r2SCAN+rVV10 predicts that a free-standing HfO2 slab (parent phase: antipolar orthorhombic Pbca, orientation: (210), cation layers: 8) (indexed in a 10.0 × 5.2 × 5.0 Å basis, double-sided H2O adsorption, 6 per side per 73 Å² cell) (remark: not checked against measurements) has an energy relative to the bulk monoclinic (P21/c) phase and free H2O at 0 K of -57.5 meV per cation and an energy of the crystal that it was cut from relative to the bulk monoclinic (P21/c) phase of 24.0 meV per cation.